Calculated properties

Within DD-RSH-CAM, a Mn atom occupying a Si lattice site (Mn_Si) in beta-silicon nitride is found to have a closest manganese–nitrogen distance, charge state +3 of 1.80 angstrom, a manganese displacement from the lattice site in the +3 charge state of 0.09 angstrom, a closest manganese–nitrogen distance, charge state +2 of 1.81 angstrom, a manganese displacement from the lattice site in the +2 charge state of 0.07 angstrom, a closest manganese–nitrogen distance, charge state +1 of 1.81 angstrom and a manganese displacement from the lattice site in the +1 charge state of 0.07 angstrom.